## wolframite-type gallium tantalate, -1% equibiaxial strain in (010)
r2SCAN results
remark: doubtful
hole effective mass mh* harmonically averaged over directions: 1.314 mₑ